Computed values

When trichloro(propyl)silane adsorbed on clean Mo(110) (in-plane cell area 1.12 nm²) is calculated with r²SCAN+rVV10, the shortest distance from the molecule's Cl to the surface's Mo is 2.70 Å and the net molecular charge in the adsorbed state (Bader partitioning) is -0.15 e.